Relaxed structures from a DFT study of Cr on Si's site at the C core of the Lomer edge dislocation in SiC (F-43m)

They can include metastable forms and reference structures, such as a clean host or a free molecule. Learned potentials proposed many of the starting structures, and made any amorphous part.

The defect in the dipole's cell (C280CrSi279, charge -2, net moment 4 μB), relaxed in r2SCAN:
560
Lattice="15.3561 -15.482 -1.5404 15.3562 15.482 1.5401 0 0 12.3218" pbc="T T T"
C 23.542 -3.756 -0.056
Si 15.324 -13.815 0
C 16.978 -12.721 0
C 13.928 -12.645 0
Si 15.751 -9.396 0
Si 18.832 -9.44 0.001
Si 12.738 -9.324 0
Si 9.728 -9.215 0
C 20.431 -8.354 0
C 14.276 -8.267 0
C 17.314 -8.305 0
C 8.186 -8.2 0
C 11.269 -8.212 0
Si 6.649 -5.165 0
Si 9.725 -5.165 0
Si 12.733 -5.074 0
Si 15.73 -4.99 0
Si 18.822 -4.947 0.001
Si 21.976 -4.871 -0.001
Si 25.107 -4.87 -0.001
C 8.187 -4.18 0
C 5.18 -4.061 0
C 11.194 -4.061 0
C 14.158 -3.908 0
C 17.205 -3.862 0.001
C 20.326 -3.791 0.002
C 26.759 -3.79 0.002
Si 7.039 -1.04 0
Si 9.337 -1.04 0
Si 4.183 -0.676 0
Si 12.193 -0.676 0
Si 1.136 -0.58 0.001
Si 15.24 -0.581 0.001
Si 18.336 -0.513 0.003
Si 28.75 -0.511 0.003
Si 21.503 -0.369 0.012
Si 25.581 -0.368 0.013
C 15.084 -14.899 1.541
Si 14.08 -11.562 1.541
Si 17.129 -11.628 1.541
C 18.763 -10.56 1.541
C 15.668 -10.487 1.541
C 12.677 -10.377 1.541
Si 8.187 -7.189 1.54
Si 11.271 -7.191 1.54
Si 14.287 -7.198 1.541
Si 17.328 -7.19 1.541
Si 20.439 -7.196 1.541
Si 23.542 -7.197 1.54
C 6.641 -6.18 1.54
C 9.733 -6.18 1.54
C 12.775 -6.122 1.54
C 15.784 -6.085 1.541
C 18.864 -6.076 1.541
C 21.983 -6.038 1.54
Si 8.188 -3.177 1.54
Si 5.254 -3.018 1.54
Si 11.121 -3.018 1.54
Si 14.03 -2.821 1.541
Si 17.07 -2.754 1.541
Si 20.212 -2.647 1.54
Si 26.871 -2.647 1.54
Cr 23.538 -2.41 1.541
C 6.774 -2.051 1.54
C 9.601 -2.051 1.54
C 3.939 -1.758 1.541
C 12.436 -1.758 1.54
C 15.442 -1.668 1.54
C 18.506 -1.607 1.541
C 28.581 -1.606 1.54
C 21.587 -1.421 1.54
C 25.498 -1.42 1.541
Si 6.24 1.438 1.541
Si 10.136 1.438 1.54
Si 3.056 1.601 1.541
Si 13.319 1.601 1.54
Si 16.405 1.667 1.54
Si 19.421 1.763 1.541
Si 27.663 1.763 1.54
Si 22.252 2.072 1.54
Si 24.832 2.072 1.54
C 8.186 2.41 1.54
C 4.785 2.656 1.541
C 11.589 2.657 1.54
C 14.752 2.761 1.54
C 17.802 2.837 1.54
C 20.698 3.043 1.54
C 26.387 3.043 1.54
C 23.542 3.314 1.54
Si 9.75 5.95 1.54
Si 6.623 5.95 1.541
Si 12.897 6.042 1.54
Si 15.977 6.085 1.54
Si 18.991 6.158 1.54
Si 22.001 6.267 1.54
C 8.187 7.11 1.54
C 11.298 7.129 1.54
C 14.415 7.178 1.54
C 17.453 7.215 1.54
C 20.46 7.27 1.54
Si 18.997 10.407 1.54
Si 12.907 10.536 1.54
Si 16 10.492 1.54
C 14.525 11.622 1.541
C 17.572 11.574 1.54
Si 15.321 -13.816 3.081
C 16.976 -12.722 3.081
C 13.926 -12.645 3.084
Si 15.751 -9.396 3.081
Si 18.832 -9.44 3.081
Si 12.738 -9.323 3.081
Si 9.727 -9.215 3.08
C 20.431 -8.354 3.081
C 14.275 -8.267 3.081
C 17.314 -8.305 3.081
C 8.186 -8.2 3.081
C 11.268 -8.212 3.081
Si 6.649 -5.165 3.081
Si 9.725 -5.165 3.081
Si 12.733 -5.074 3.081
Si 15.73 -4.99 3.081
Si 18.822 -4.946 3.081
Si 21.977 -4.87 3.081
Si 25.107 -4.87 3.081
C 8.187 -4.18 3.081
C 5.18 -4.061 3.081
C 11.194 -4.061 3.081
C 14.158 -3.908 3.081
C 17.205 -3.862 3.081
C 20.326 -3.791 3.079
C 23.542 -3.755 3.136
C 26.759 -3.79 3.079
Si 7.039 -1.04 3.081
Si 9.337 -1.04 3.081
Si 4.183 -0.676 3.081
Si 12.193 -0.676 3.08
Si 1.136 -0.58 3.08
Si 15.24 -0.581 3.08
Si 18.336 -0.513 3.078
Si 28.75 -0.511 3.078
Si 21.503 -0.369 3.068
Si 25.581 -0.367 3.068
C 5.902 0.377 3.081
C 10.473 0.378 3.08
C 2.808 0.518 3.081
C 13.566 0.518 3.08
C 16.646 0.583 3.082
C 19.726 0.694 3.089
C 27.36 0.694 3.089
C 22.716 1.054 3.079
C 24.369 1.055 3.079
Si 8.187 3.582 3.081
Si 4.912 3.765 3.081
Si 11.462 3.765 3.08
Si 14.6 3.853 3.081
Si 17.648 3.918 3.081
Si 20.606 4.091 3.08
Si 26.478 4.092 3.08
Si 23.542 4.277 3.08
C 6.597 4.784 3.081
C 9.776 4.784 3.08
C 12.966 4.923 3.08
C 16.06 4.995 3.081
C 19.051 5.105 3.081
C 22.012 5.264 3.081
C 25.072 5.264 3.08
Si 11.289 8.285 3.08
Si 14.402 8.291 3.08
Si 17.442 8.283 3.081
Si 20.458 8.29 3.08
C 9.745 9.445 3.08
C 12.866 9.407 3.08
C 15.945 9.398 3.081
C 18.955 9.361 3.081
Si 14.66 12.727 3.081
Si 17.701 12.66 3.081
C 16.289 13.815 3.081
C 15.072 -14.903 4.621
Si 14.079 -11.563 4.622
Si 17.128 -11.629 4.622
C 18.762 -10.56 4.622
C 15.668 -10.487 4.622
C 12.677 -10.377 4.621
Si 8.187 -7.188 4.621
Si 11.271 -7.191 4.621
Si 14.287 -7.198 4.621
Si 17.327 -7.191 4.621
Si 20.437 -7.203 4.623
Si 23.542 -7.203 4.621
C 6.64 -6.18 4.621
C 9.733 -6.18 4.621
C 12.775 -6.121 4.621
C 15.785 -6.085 4.622
C 18.864 -6.077 4.621
C 21.98 -6.048 4.624
Si 8.188 -3.176 4.621
Si 5.251 -3.018 4.621
Si 11.124 -3.018 4.621
Si 14.039 -2.821 4.621
Si 17.094 -2.757 4.619
Si 20.253 -2.667 4.615
Si 26.831 -2.667 4.614
Si 23.541 -2.553 4.596
C 6.772 -2.051 4.621
C 9.603 -2.051 4.621
C 3.933 -1.759 4.621
C 12.442 -1.759 4.62
C 15.459 -1.67 4.621
C 18.552 -1.61 4.619
C 28.536 -1.609 4.619
C 21.758 -1.48 4.617
C 25.328 -1.479 4.617
Si 6.239 1.438 4.621
Si 10.137 1.437 4.621
Si 3.054 1.601 4.621
Si 13.321 1.601 4.621
Si 16.407 1.666 4.621
Si 19.422 1.763 4.623
Si 27.662 1.763 4.622
Si 22.252 2.072 4.616
Si 24.832 2.073 4.616
C 8.186 2.409 4.621
C 4.784 2.656 4.621
C 11.59 2.657 4.62
C 14.754 2.761 4.621
C 17.803 2.837 4.624
C 20.698 3.044 4.622
C 26.387 3.044 4.621
C 23.542 3.313 4.62
Si 9.75 5.95 4.62
Si 6.623 5.95 4.621
Si 12.897 6.042 4.62
Si 15.978 6.086 4.621
Si 18.991 6.158 4.621
Si 22.001 6.267 4.621
C 8.187 7.11 4.621
C 11.298 7.129 4.621
C 14.415 7.178 4.621
C 17.454 7.216 4.621
C 20.46 7.27 4.621
Si 18.997 10.407 4.621
Si 12.907 10.536 4.62
Si 16 10.492 4.621
C 14.525 11.622 4.62
C 17.572 11.574 4.621
Si 15.316 -13.819 6.161
C 13.92 -12.65 6.161
C 16.972 -12.724 6.161
Si 15.751 -9.396 6.162
Si 18.831 -9.441 6.162
Si 12.737 -9.323 6.161
Si 9.727 -9.214 6.161
C 20.429 -8.357 6.163
C 14.275 -8.267 6.161
C 17.314 -8.305 6.162
C 8.186 -8.199 6.161
C 11.268 -8.212 6.161
Si 6.649 -5.165 6.161
Si 9.726 -5.164 6.161
Si 12.735 -5.074 6.161
Si 15.733 -4.989 6.161
Si 18.824 -4.949 6.16
Si 21.968 -4.883 6.157
Si 25.116 -4.883 6.157
C 8.187 -4.179 6.161
C 5.179 -4.061 6.161
C 11.195 -4.061 6.161
C 14.162 -3.908 6.161
C 17.213 -3.861 6.161
C 20.338 -3.793 6.16
C 26.749 -3.792 6.16
C 23.543 -3.693 6.166
Si 7.038 -1.04 6.161
Si 9.338 -1.04 6.161
Si 4.179 -0.676 6.161
Si 12.198 -0.677 6.161
Si 1.127 -0.582 6.161
Si 15.249 -0.583 6.161
Si 18.354 -0.519 6.16
Si 28.732 -0.517 6.159
Si 21.548 -0.377 6.156
Si 25.535 -0.375 6.156
C 5.9 0.377 6.161
C 10.475 0.377 6.161
C 2.803 0.516 6.161
C 13.572 0.517 6.16
C 16.658 0.579 6.161
C 19.752 0.677 6.161
C 27.333 0.677 6.161
C 22.722 1.062 6.16
C 24.362 1.063 6.16
Si 8.187 3.582 6.161
Si 4.911 3.764 6.162
Si 11.463 3.764 6.161
Si 14.602 3.852 6.161
Si 17.65 3.918 6.162
Si 20.607 4.092 6.161
Si 26.477 4.093 6.161
Si 23.542 4.276 6.16
C 6.596 4.783 6.161
C 9.776 4.783 6.161
C 12.967 4.923 6.161
C 16.061 4.995 6.162
C 19.051 5.105 6.162
C 22.012 5.264 6.161
C 25.072 5.264 6.161
Si 11.292 8.279 6.162
Si 14.402 8.29 6.161
Si 17.442 8.283 6.161
Si 20.458 8.29 6.161
C 9.749 9.435 6.164
C 12.865 9.406 6.161
C 15.945 9.398 6.161
C 18.954 9.361 6.161
Si 14.636 12.725 6.159
Si 17.692 12.66 6.161
C 16.273 13.813 6.16
C 15.072 -14.903 7.701
Si 14.078 -11.563 7.7
Si 17.127 -11.63 7.701
C 18.761 -10.562 7.701
C 15.667 -10.488 7.701
C 12.677 -10.377 7.701
Si 8.187 -7.188 7.702
Si 11.272 -7.191 7.701
Si 14.288 -7.197 7.701
Si 17.328 -7.191 7.702
Si 20.437 -7.202 7.701
Si 23.542 -7.205 7.701
C 6.64 -6.179 7.701
C 9.733 -6.179 7.701
C 12.776 -6.121 7.701
C 15.786 -6.084 7.702
C 18.866 -6.076 7.702
C 21.986 -6.038 7.701
Si 8.188 -3.176 7.701
Si 5.25 -3.018 7.701
Si 11.125 -3.017 7.701
Si 14.042 -2.821 7.701
Si 17.097 -2.758 7.702
Si 20.258 -2.668 7.701
Si 26.827 -2.669 7.701
Si 23.541 -2.541 7.701
C 6.772 -2.05 7.701
C 9.603 -2.051 7.701
C 3.931 -1.759 7.702
C 12.444 -1.759 7.701
C 15.463 -1.671 7.701
C 18.559 -1.612 7.701
C 28.53 -1.611 7.701
C 21.771 -1.483 7.701
C 25.316 -1.482 7.701
Si 6.238 1.437 7.701
Si 10.139 1.436 7.701
Si 3.051 1.599 7.702
Si 13.324 1.6 7.701
Si 16.412 1.663 7.701
Si 19.432 1.756 7.701
Si 27.651 1.756 7.701
Si 22.252 2.075 7.701
Si 24.832 2.076 7.701
C 8.186 2.409 7.701
C 4.782 2.655 7.701
C 11.592 2.656 7.7
C 14.758 2.759 7.701
C 17.809 2.832 7.701
C 20.699 3.044 7.701
C 26.386 3.045 7.701
C 23.542 3.315 7.701
Si 6.623 5.947 7.702
Si 9.75 5.947 7.702
Si 12.898 6.04 7.702
Si 15.978 6.086 7.701
Si 18.991 6.158 7.702
Si 22.001 6.267 7.701
C 8.187 7.108 7.702
C 11.299 7.126 7.702
C 14.415 7.178 7.701
C 17.454 7.216 7.701
C 20.461 7.271 7.702
Si 18.995 10.408 7.701
Si 12.906 10.533 7.7
Si 15.997 10.492 7.701
C 14.518 11.622 7.701
C 17.568 11.575 7.701
Si 15.321 -13.816 9.241
C 16.975 -12.722 9.241
C 13.926 -12.646 9.238
Si 15.751 -9.396 9.241
Si 18.831 -9.442 9.241
Si 12.737 -9.324 9.241
Si 9.727 -9.215 9.242
C 20.43 -8.357 9.24
C 14.276 -8.267 9.241
C 17.314 -8.305 9.241
C 8.186 -8.199 9.241
C 11.269 -8.212 9.241
Si 6.649 -5.165 9.242
Si 9.726 -5.164 9.242
Si 12.735 -5.074 9.242
Si 15.733 -4.99 9.242
Si 18.824 -4.949 9.243
Si 21.967 -4.883 9.245
Si 25.116 -4.883 9.245
C 8.187 -4.179 9.241
C 5.178 -4.061 9.242
C 11.195 -4.061 9.241
C 14.162 -3.908 9.242
C 17.213 -3.861 9.242
C 20.337 -3.793 9.242
C 26.748 -3.792 9.242
C 23.542 -3.694 9.236
Si 7.038 -1.04 9.241
Si 9.338 -1.04 9.241
Si 4.179 -0.676 9.242
Si 12.198 -0.677 9.241
Si 1.127 -0.582 9.242
Si 15.249 -0.583 9.242
Si 18.354 -0.519 9.243
Si 28.732 -0.517 9.243
Si 21.549 -0.377 9.247
Si 25.535 -0.375 9.247
C 5.9 0.377 9.242
C 10.475 0.377 9.241
C 2.803 0.516 9.242
C 13.572 0.517 9.241
C 16.658 0.579 9.242
C 19.752 0.677 9.241
C 27.333 0.677 9.241
C 22.722 1.062 9.242
C 24.362 1.063 9.242
Si 8.187 3.58 9.241
Si 4.91 3.763 9.242
Si 11.464 3.763 9.241
Si 14.602 3.851 9.241
Si 17.65 3.918 9.24
Si 20.607 4.092 9.242
Si 26.477 4.093 9.242
Si 23.542 4.276 9.243
C 6.596 4.782 9.242
C 9.776 4.782 9.241
C 12.968 4.921 9.241
C 16.061 4.995 9.24
C 19.052 5.105 9.241
C 22.013 5.264 9.242
C 25.072 5.264 9.242
Si 11.292 8.28 9.241
Si 14.401 8.29 9.241
Si 17.442 8.284 9.241
Si 20.458 8.291 9.242
C 9.743 9.444 9.241
C 12.863 9.407 9.241
C 15.943 9.399 9.241
C 18.954 9.361 9.242
Si 14.633 12.724 9.241
Si 17.69 12.66 9.241
C 16.269 13.812 9.241
C 15.084 -14.899 10.781
Si 14.08 -11.563 10.781
Si 17.129 -11.629 10.782
C 18.763 -10.56 10.782
C 15.668 -10.487 10.781
C 12.677 -10.377 10.781
Si 8.187 -7.189 10.782
Si 11.271 -7.191 10.782
Si 14.287 -7.198 10.782
Si 17.327 -7.191 10.782
Si 20.437 -7.203 10.78
Si 23.542 -7.203 10.781
C 6.64 -6.18 10.782
C 9.733 -6.18 10.781
C 12.775 -6.122 10.781
C 15.785 -6.085 10.781
C 18.864 -6.078 10.782
C 21.98 -6.048 10.778
Si 8.188 -3.176 10.782
Si 5.251 -3.018 10.782
Si 11.124 -3.018 10.782
Si 14.039 -2.821 10.782
Si 17.094 -2.757 10.784
Si 20.253 -2.667 10.788
Si 26.831 -2.668 10.788
Si 23.541 -2.554 10.805
C 6.772 -2.05 10.782
C 9.603 -2.051 10.782
C 3.933 -1.759 10.782
C 12.442 -1.759 10.782
C 15.459 -1.67 10.782
C 18.552 -1.61 10.784
C 28.536 -1.608 10.784
C 21.758 -1.48 10.786
C 25.328 -1.479 10.786
Si 6.239 1.438 10.782
Si 10.137 1.437 10.781
Si 3.054 1.6 10.782
Si 13.321 1.6 10.781
Si 16.407 1.665 10.781
Si 19.422 1.763 10.78
Si 27.661 1.763 10.78
Si 22.252 2.072 10.787
Si 24.832 2.072 10.787
C 8.186 2.409 10.782
C 4.784 2.656 10.782
C 11.59 2.656 10.781
C 14.754 2.76 10.781
C 17.803 2.836 10.778
C 20.698 3.044 10.781
C 26.387 3.044 10.781
C 23.542 3.313 10.783
Si 6.623 5.947 10.781
Si 9.75 5.947 10.781
Si 12.898 6.04 10.78
Si 15.978 6.085 10.781
Si 18.991 6.158 10.782
Si 22.001 6.267 10.782
C 8.187 7.108 10.781
C 11.3 7.126 10.78
C 14.415 7.178 10.781
C 17.453 7.216 10.781
C 20.46 7.27 10.782
Si 18.995 10.408 10.782
Si 12.906 10.533 10.783
Si 15.997 10.492 10.782
C 14.517 11.622 10.782
C 17.568 11.575 10.782
C 5.902 0.377 12.322
C 10.473 0.377 12.322
C 2.808 0.518 12.322
C 13.566 0.518 12.321
C 16.646 0.583 12.321
C 19.726 0.694 12.314
C 27.36 0.694 12.314
C 22.716 1.054 12.324
C 24.369 1.055 12.324
Si 8.187 3.582 12.322
Si 4.912 3.764 12.322
Si 11.463 3.764 12.321
Si 14.6 3.852 12.321
Si 17.649 3.918 12.321
Si 20.606 4.091 12.322
Si 26.478 4.092 12.322
Si 23.542 4.277 12.323
C 6.597 4.784 12.322
C 9.776 4.784 12.322
C 12.966 4.923 12.321
C 16.06 4.995 12.321
C 19.051 5.105 12.322
C 22.012 5.264 12.322
C 25.072 5.264 12.322
Si 11.292 8.279 12.32
Si 14.402 8.29 12.322
Si 17.442 8.283 12.322
Si 20.458 8.29 12.322
C 9.749 9.435 12.319
C 12.865 9.406 12.321
C 15.945 9.398 12.321
C 18.954 9.361 12.322
Si 14.636 12.725 12.324
Si 17.692 12.66 12.322
C 16.272 13.813 12.322
